crystal & symmetry & system & functional & remark & result \\
\hline
Si$_{42}$C$_{10}$O$_{64}$ model of amorphous silicon oxycarbide containing 9 at.% carbon and no hydrogen & - & reaction Si-C + NH3 → Si-NH2 + H-C of one molecule with one Si-C bond, at one 1.89 Å bond picked as typical, with the attacked Si bonded to 2 O and 2 C, and the leaving C to 4 Si at angles of 84°, 103° and 112° to the bond & r²SCAN on r²SCAN+rVV10 geometries & barely checked against measurements; the glass is a bond-switching model; probably about 0.2 eV too low, to judge by coupled cluster on molecules & transition-state energy (relative to the free gas and the empty glass) 3.77 eV \\
Al(CH3CH(CH2)CH3)2(EtCp) adsorbed on Al/Co-terminated CoAl(110) & - & - & rev-vdW-DF2 & the program warned about an electronic state & zero-point energy change on adsorption -0.11 eV; net Bader charge on the adsorbate -0.83 e; work function change on adsorption (one adsorbate per 1.6 nm²) -0.71 eV; highest harmonic wavenumber of the adsorbate 3054 cm-1 \\
theta-alumina & C2/m, No. 12 & v$_{\mathrm{O}}$, in its lowest form at each charge & DFT (r2SCAN) & the supercell may bias an open shell's anisotropy; not checked against measurements & lowest principal value of the elastic dipole (positive if it expands the crystal) (charge -1, Fermi level at the valence band top) -2.9 eV; middle principal value of the elastic dipole (positive if it expands the crystal) (charge -1, Fermi level at the valence band top) 1.8 eV; highest principal value of the elastic dipole (positive if it expands the crystal) (charge -1, Fermi level at the valence band top) 5.5 eV \\
β-gallium oxide & - & N$_{\mathrm{O}}$, charge +2, spin 1/2, on the O site with 3 Ga at a mean 1.91 Å, about C1 symmetry, nucleus: Ga with 4 O at 1.79 to 1.96 Å, 2.8 Å from the atom with the most spin & PBEsol on HSE06 geometries & - & quadrupole coupling eQVzz/h of ⁶⁹Ga 43.3 MHz; net spin on the atom (in its Voronoi cell) 0.001 electrons \\
the aqueous equilibrium [Ru(H2O)6]²⁺ + CH2N5⁻ ⇌ [Ru(CH2N5)(H2O)5]⁺ + H2O & - & ligand, in any protonation state: 5-aminotetrazolate & PBE0-D3(BJ)/SMD//B3LYP-D4 with no outer waters & the same calculation in ωB97M-V/SMD missed its lab check; the method's mean absolute error on like measurements is 8.8 log units & log10 of the binding constant at 25 °C 16.0 \\
bare Ru(0001) & - & reaction Ru(tmm)(CO)3 → C7H5O3Ru* + H* (by C-H scission; Ru(tmm)(CO)3 = tricarbonyl(trimethylenemethane)ruthenium) at a full inhibitor layer of 3-hexyne (bound by hexyne → C6H9* + ½ H2; 3.2 per nm²), less one molecule per cell,, 1.57 nm² cell & r²SCAN+rVV10 & not checked against measurements & transition-state energy (relative to the separated reactants) 0.65 eV; activation barrier (from the adsorbed state) 1.20 eV; shift of the transition-state energy by the inhibitor (inhibited less uninhibited surface, each at its best site) 4.28 eV; reaction energy (from the separated reactants to the adsorbed products) 0.05 eV \\
indium antimonide & F$\bar{4}$3m, No. 216 & scandium replacing indium at the intrinsic stacking fault on the (111) plane, charge 0, relative to its site in the bulk & r²SCAN (VASP) & not checked against measurements & site energy (0.5 Å from the fault's middle towards the cation face, in hexagonal stacking) -0.070 eV; site energy (3.3 Å from the fault's middle towards the anion face, in hexagonal stacking) -0.050 eV; site energy (4.3 Å from the fault's middle towards the cation face, in cubic stacking) -0.026 eV; site energy (7.1 Å from the fault's middle towards the anion face, in cubic stacking) 0.007 eV \\
amorphous SiOCN containing 11 atomic percent hydrogen (modeled as Si$_{40}$O$_{40}$N$_{18}$C$_{10}$H$_{14}$) & - & reaction Si-N + HF → Si-F + H-N of one molecule with one Si-N bond, at one 1.72 Å bond picked as typical, with the attacked Si bonded to 2 O and 2 N, and the leaving N to 3 Si at angles of 122° and 127° to the bond & PBE0-D3(BJ) on r²SCAN+rVV10 geometries & the glass is a bond-switching model; the attacked bond doesn't fully break & calculated gap of the cell at Γ (at the transition state) 5.89 eV; calculated gap of the cell at Γ (in the product) 5.82 eV \\
t-hafnium oxide & - & N$_{\mathrm{i}}$ & DFT (r2SCAN) & this charge state isn't settled & distance from the N atom to its nearest neighbour, O (charge +5) 1.25 Å; distance from the N atom to its nearest neighbour, O (charge +3) 1.38 Å; distance from the N atom to its nearest neighbour, O (charge 0) 1.35 Å; distance from the N atom to its nearest neighbour, O (charge -1) 1.46 Å; distance from the N atom to its nearest neighbour, O (charge -2) 1.46 Å \\
clean AlN(10$\bar{1}$0) & - & C atom (in CH3; bonded to 3 H, and to Al of the surface) of reacted AlMe2Cl (split into CH3AlCl (on Al and N) and CH3 (on Al)), coverage 1.08 per nm² & HSE06 ΔSCF on r²SCAN+rVV10 geometries & its lab check passed, but had no case like this; other products may be lower & core-level C 1s binding energy (from the vacuum level of the adsorbate-free surface, calibrated to one measured line) 287.48 eV \\
GaF$_{3}$(01$\bar{1}$2), fivefold site & - & top Ga atom (originally bonded to 5 F) carrying 3 NMe2 (the surface has 3 F fewer), 2.01 nm² cell & r²SCAN+rVV10 & a state may be metastable & Bader charge of the Ga atom 1.80 e; total Bader charge of the ligands -1.15 e; outward displacement of the Ga atom 2.50 Å; number of the Ga atom's remaining bonds to the surface 0.0 \\
La in place of Zn at the 180° domain wall on (21-30) in wurtzite ZnO & - & an IDB* with a kink every 2½ cells, whose step moves those kinks, charge +1, one defect per 89 Å² of wall & r²SCAN on r²SCAN+rVV10 geometries & not checked against measurements; uncorrected for its images' field, which can attract the wall & binding energy to the wall (positive if they attract) 0.094 eV; size of its energy difference between the two domains 0.000 eV \\